Computed values

Crystal & Case & Method & Remark & Result \\
\hline
H-terminated Si₀.₅Ge₀.₅(100)-(2×1) with one H per dimer atom & etch step (*Si)GeH3 → *SiH + GeH2(g) (GeH2 leaving; once the site has reacted with 2 H2), Ge site with initial bond lengths Ge–H 1.53, 1.53, 1.54 Å and Ge–Si 2.40 Å, 1.53 and 2.40 Å bonds cleaved, 1.22 nm² cell & r2SCAN+rVV10 & one random arrangement of the alloy; the saddle covers only part of the step & change in outward dipole moment per cell from the initial surface to the transition state 0.00 e Å; partial atomic charge (Hirshfeld) of the reacting Si in the transition structure 0.06 e; partial atomic charge (Hirshfeld) of the reacting Ge in the transition structure 0.12 e; partial atomic charge (Hirshfeld) of the reacting H in the transition structure -0.05 e \\
B4 OZn & N replacing O neighboring N replacing O, q = -1, point group Cs & RPBE at r2SCAN's lattice & - & average N–Zn bond length (4 bonds) for the defect N atom closer to its nearest Zn 1.931 Å; average distance to 4 neighbouring Zn atoms from the defect N whose closest Zn is further away 1.928 Å \\
the aqueous cleavage of the Si-Ge bond of SiH2(GeH3)-GeH3 (a cluster model of SiGe) by HF2⁻ & 2 further explicit waters, etchant at 1 mol/L, associative path & PBE0-D3(BJ)/SMD//B3LYP-D4 & this method missed its lab check; no saddle was found, so a constrained structure stands in for it & Gibbs energy of the Si–Ge cleavage transition state (TS2) at 25 °C measured from the reactants at infinite separation 88.4 kJ/mol \\
HF-dosed fluorinated α-Al₂O₃(0001), 15.3 bridging F/nm² before dosing and 4.4 HF/nm² adsorbed & surface unit cell of 1.37 nm² & r2SCAN+rVV10 & a rebuilt layer, which a real surface needn't reach & dbb(Al–O), mean over intact back bonds, before modification, surface Al bonded to 1 added F 1.919 Å; mean d(Al–O) of intact back bonds, post-modification, surface Al with 1 added F 1.913 Å \\
amorphous In-Ga-Zn oxide (In:Ga:Zn = 1:4:1) & Ga atom (bonded to 5 O; to 4 O without the defect; 3.12 Å from the defect) at an O vacancy holding one H (charge +1; as H on metal; the missing O was bonded to 2 Ga and 1 Zn; nearest metals Zn at 1.6 Å, Ga at 1.7 Å, Ga at 3.1 Å, Ga at 3.1 Å and Ga at 3.3 Å) & r2SCAN meta-GGA & such values missed their lab check; a learned potential made the glass & ⁷¹Ga quadrupole coupling C_Q (eQV_zz/h) -11.2 MHz; η (EFG) 0.79 \\
gas-phase protolysis AlH(CH3CH(CH3)O)(CH3) + H2 → AlH2(CH3CH(CH3)O) + CH4 & - & PW6B95-D3(BJ)//ωB97X-D3(BJ) & the same calculation in ωB97M-V missed its lab check on activation energies & ΔH‡(298 K) relative to separated reactants on the singlet surface 128.9 kJ/mol \\
(0001)-oriented wurtzite AlN between short-circuited titanium-terminated TiN(111) electrodes & 8 cation planes thick, rock-salt TiN strained to fit the film, abrupt single-domain model, with 1 N added for each outermost cation at its top interface, at the bottom electrode & TASK on r2SCAN+rVV10 geometries & the same calculation in r2SCAN+rVV10 missed its lab check; an electrode reconstructed; includes any change in the interface's bonding & electron barrier with polarization pointing away from the electrode minus that with it pointing toward the electrode -0.61 eV \\
Pb diffusion along the Σ11 (113)[1-10] symmetric tilt grain boundary in fcc Rh & - & RPBE & the same calculation in r2SCAN missed its lab check & substitutional Pb energy relative to the most stable Pb site there 0.00 eV; ΔE(Pb_Rh–V_Rh) vs. the lowest-energy Pb configuration there 0.54 eV \\